HISS run on V_O + 2H defect close to the β-Ga₂O₃(-201)/amorphous SiO₂ interface, site 1.0 Å deep in the β-Ga₂O₃ layer from interface 1 (remark: one site in one model; a metastable level in HSE06; includes a wider rearrangement of the stack; its depth differs with its charge; the same calculation in HSE06 missed its lab check) finished: thermodynamic transition level ε(+2/+1) relative to the β-Ga₂O₃ VBM = 4.78 eV, thermodynamic transition level ε(+1/0) relative to the β-Ga₂O₃ VBM = 3.10 eV
TASK run on C on O's site with added H near the interface of amorphous Al2O3 on β-Ga2O3(-201), 3.4 Å into the β-Ga2O3 from interface 1 (remark: one site in one model; the same calculation in HSE06 missed its lab check) finished: thermodynamic transition level ε(+1/-1) relative to the β-Ga₂O₃ VBM = 1.92 eV